Simulation summary

Compound, Space group, Theory, Mean atomic volume [Å³/atom]
CoAuS2, P2/c, DFT (r2SCAN), 16.6